Al(C2H5)3Cl adsorbed on Al/Cu-terminated η2-CuAl(001) (axes b < c < a)
functional: r²SCAN+rVV10//rev-vdW-DF2
remark: the same calculation in rev-vdW-DF2 missed its lab check
formation energy ΔE<sub>f</sub> with respect to solid aluminum and gaseous CH<sub>4</sub>, HCl and H<sub>2</sub>: 1.53 eV

bare β-Ga2O3(010), surface Ga atom (bonded to 3 O, and to N of the adsorbate; 0.2 Å below the adsorbate-free surface's top heavy atom) beside reacted trisilylamine (split into H8NSi3 (on Ga and O) and H (on Ga)), coverage 0.73 per nm²
functional: PBEsol ΔSCF on r²SCAN+rVV10 geometries
remark: its lab check passed, but had no case like this; the surface is metastable, as it has a lower form; its calibration, in a metal, may not carry over; other products may be lower
binding energy E<sub>b</sub> of the gallium 2p3/2 level with respect to the vacuum level of the surface without adsorbates (calibrated to one measured line): 1122.99 eV

Re(0001) (clean surface), ordered monolayer of the thiol C8H18S (R-SH → RS* + ½ H2, R = octyl), coverage 5.08 molecules nm⁻², 1 per surface cell
functional: optB88-vdW on rev-vdW-DF2 geometries
remark: not checked against measurements; noisy by about 0.05 eV
Φ<sub>bare</sub>: 5.25 eV

β-Si<sub>3</sub>N<sub>4</sub>(0001) surface terminated with 6.0 NH<sub>2</sub> and 6.0 NH per nm², those unreacted N-H bonds that were held in place (12 per cell) around the step N-H* + HfBr4 → N-HfBr3* + HBr, 1.5 nm² per periodic cell
functional: finite-field PBEsol
remark: not checked against measurements; each bond is taken as a local mode
total integrated IR intensity of their stretching bands before the step (out-of-plane polarization): 143 km/mol

decomposition of surface-bound HCHO to surface-bound CH<sub>2</sub> and oxygen adatom on Ir(100)
functional: rev-vdW-DF2
d<sub>TS</sub>(C-O), breaking bond: 2.10 Å
imaginary frequency of the transition state (magnitude, rigid slab): 328 cm⁻¹
net atomic Bader charges summed over the adsorbate in the transition state: -0.70 e
ZPE(TS) − ZPE(reactant state): 0.00 eV

hydroxylated α-cristobalite SiO<sub>2</sub>(101) (single silanols, 4.9 OH/nm²), O atom (in CH3O3Zn; bonded to O and Zn; accepting an H bond from O) of the adsorbed product of the step O-ZnMe* + O3 → O-Zn(OOOMe)* (earlier: ZnMe2 binds at O-H and loses Me as CH4), adsorbate coverage of 0.61 per nm²
functional: PBEsol ΔSCF on r²SCAN+rVV10 geometries
remark: its lab check passed, but had no case like this; the product may have lower forms; less sure, as electrons probably drifted into a level that the hole pulls down
binding energy E<sub>b</sub> of the oxygen 1s level with respect to the vacuum level of the surface without adsorbates (calibrated to one measured line): 538.10 eV
ΔBE(O 1s) vs. the substrate peak: 0.16 eV

hydroxylated (-111) face of monoclinic-phase ZrO<sub>2</sub> bearing 4.5 bridging OH groups per square nanometer, surface O atom (bonded to H and 3 Zr; donating an H bond to Cl; 0.7 Å below the adsorbate-free surface's top heavy atom) beside intact adsorbed TaCl5, adsorbate coverage of 0.75 per nm²
functional: HSE06 ΔSCF on r²SCAN+rVV10 geometries
remark: its lab check passed, but had no case like this; a bond of the surface opens
binding energy E<sub>b</sub> of the oxygen 1s level with respect to the vacuum level of the surface without adsorbates (calibrated to one measured line): 536.67 eV
ΔBE(O 1s) vs. the substrate peak: 2.04 eV

diamond cubic Si [Fd-3m], Au on Si's site next to Te on Si's site, charge 0, spin 1/2, about Cs symmetry, nucleus: Si with 4 Si at 2.32 to 2.36 Å, 3.84 Å from the atom with the most spin, mean of 2 alike
functional: r²SCAN on HSE06 geometries
Voronoi spin population of the atom: 0.020 electrons

transition state 2 for oxidative attack of aqueous HO<sub>2</sub>⁻ on the Si-Ge bond of the SiGe model cluster Si(OH)<sub>2</sub>F-GeH<sub>3</sub>, 3 further explicit waters, etchant at 1 mol/L, multistep oxidation; at this point: Ge-O forms, Si-Ge breaks and O-O breaks
functional: ωB97M-V/SMD//B3LYP-D4
Wiberg bond order between the central Si and the leaving Ge: 0.58
IAO charge on the central Si atom: 1.71 e
leaving-germanium IAO charge: 0.10 e

NiSi [Pnma, no. 62], Ga–O complex, with Ga substituting for Si and O sitting off-center in the Ni vacancy,, MnP-type, supercell with 96 lattice sites
functional: r2SCAN meta-GGA
Ga–O separation in the most stable configuration found: 2.95 Å

transition state in the aqueous cleavage of the Si-H bond of Si(SiH3)3-H (a cluster model of silicon) by water, no further explicit waters, etchant at 1 mol/L, direct path with no adduct; at this point: Si-O forms, Si-H breaks and H transfer
functional: B3LYP-D4/C-PCM
Si-H bond distance (bond to the leaving group): 1.916 Å
imaginary frequency (absolute value): 1255 cm⁻¹
bond-forming Si–O distance: 1.857 Å
angle between the forming bond and the leaving-group bond: 68 degrees

the transition state in the aqueous cleavage of the W-O bond of WO2(OH)-OWO2OH (a cluster model of WO3) by water, 6 further explicit waters, in pure water, hydrolysis; at this point: W-O breaks
functional: B3LYP-D4/C-PCM
W-O bond distance (bond to the leaving group): 3.198 Å
imaginary frequency (absolute value): 54 cm⁻¹